Computed values

Crystal & Symmetry & System & Method & Calculated band gap [eV] & lab value \\
\hline
K2InBiBr6 & R3 & - & HSE06 hybrid DFT & 2.0 & - \\
BaPd2Si & P6_3/mmc & lattice parameters set to BaCu2Si values & PBEsol+DMFT & 0.0 & - \\
ZrVNbSb & I4/mmm & - & HISS & 0.0 & - \\
CaCu4In & F-43m & - & OFR2 & 0.0 & - \\
Pt2Cd2SeTe3 & I4/mmm & - & r2SCAN meta-GGA & 0.0 & - \\
MoSe3 & Imma & - & PBEsol+DMFT & 0.0 & - \\
NaGaCl3Br & Cm & under uniaxial strain of -1.2% in the [010] direction & PBE0 & 6.1 & - \\
SiO2 & P2_1/c & (100) plane strained biaxially by -0.75% & HSE06 hybrid DFT & 7.4 & unstrained SiO2 (phase not stated): band gap 9.0 eV (300 K) \\